Crystal & System & Functional & Remark & Intrinsic coercive field from the maximum slope of the switching path, forward [MV/cm] & Homogeneous-switching coercive field from the path's steepest slope, backward [MV/cm] \\
\hline
noncentrosymmetric orthorhombic Pca2₁ polymorph of Hf$_{0.5}$Zr$_{0.5}$O$_{2}$ & (001) film, +1% biaxial strain, Hf$_{16}$Zr$_{16}$O$_{64}$ SQS cell, homogeneous polarization switching via Pbcm with O crossing the cation planes & GGA-PBEsol & the same calculation in r2SCAN+rVV10 missed its lab check; real films switch at far lower fields & 15.9 & 15.9 \\
wurtzite-type AlN doped with beryllium on 8.33% of the cation sites and oxygen on 8.33% of the anion sites & 0 GPa, one Al$_{44}$Be$_{4}$N$_{44}$O$_{4}$ quasirandom supercell, spatially uniform +P to −P switching through P6_3/mmc & LDA & the same calculation in r2SCAN+rVV10 missed its lab check; real films switch at far lower fields & 26.7 & 26.1 \\